Simulation summary

crystal	system	theory	remark	result
clean C54-TiSi2(001) slab	N atom (bonded to 2 H and N, and to Ti of the surface) of intact adsorbed N2H4, θ = 0.64 nm⁻²	r2SCAN on r2SCAN+rVV10 geometries	the thin slab distorts; the surface is metastable, as it has a lower form	N Bader charge (ground state) -0.90 e; atoms-in-molecules (AIM) charge on N with the core vacancy present and its charge counted -1.05 e; core-hole-induced increase in the adsorbate's Bader electron count (overestimates CT) 0.45
Si3N4(0001) (β phase, NH2: 6.0 nm⁻², NH: 6.0 nm⁻²)	surface N atom (bonded to 2 H and Si, and to In of the adsorbate; donating 2 H bonds to N; 0.1 Å below the adsorbate-free surface's top heavy atom) beside intact adsorbed InCl3, θ = 0.67 nm⁻²	r2SCAN on r2SCAN+rVV10 geometries	-	N Bader charge (ground state) -1.63 e; atoms-in-molecules (AIM) charge on N with the core vacancy present and its charge counted -1.45 e